harmonic transition-state theory on rev-vdW-DF2 gives dissociation of adsorbed SiClF into SiF* and Cl* on Si-terminated t-WSi2(112) (tetragonal) (remark: this method missed its lab check on barriers; the surface itself rearranges) a log10 kb (s⁻¹ per site, unit coverages) at 300 °C of 8.2.